First-principles data

| compound | space group | case | theory | remark | result |
|---|---|---|---|---|---|
| trigonal Ba$_3$Ga$_3$Si$_2$VO$_{14}$ | P321 | - | DFT (PBEsol) | - | calculated band gap E$_g$ 1.97 eV |
| rhombohedral MnHfO$_3$ | R3c | - | DFT (PBE) | doubtful | effective mass of electrons 1.10 m_e |
| rhombohedral MgCdZn$_2$O$_4$ | R3m | biaxial ε$_∥$ = -1.5%, (0001) plane | DFT (PBE) | - | atomic volume 13.1 A^3/atom |
| Li4TaBiNb2O12 | R3 | - | optB88-vdW | - | direction-averaged hole mass m$_h$ (harmonic mean) 2.590 m_e |
| TiNb4VN6 | Pmm2 | at 8 GPa | DFT-LDA | - | electronic density of states near the Fermi level (within about 0.4 eV) 0.519 states/eV per atom |
| Ga5P2As3 | R3m | +2.25% uniaxial strain along [11-20] | GFN1-xTB (tight binding) | - | strain energy 3.075 meV/atom; axial stress under uniaxial loading (tensile positive) 1.849 GPa |
| hexagonal ZrSi$_2$C$_3$ | P6$_3$mc | - | HSE03 | - | calculated lowest direct bandgap 1.158 eV |
| rhombohedral Cu$_2$TaNbO$_6$ | R$\bar{3}$ | - | DFT (PBEsol) | - | mass density 7.548 g/cm3; mean distance to the closest neighbouring atom 1.971 Å; unit-cell edge length a 5.158 Å; lattice parameter c 14.23 Å; mean distance d$_{avg}$ of the 6 nearest atoms from the Cu site 2.415 Å |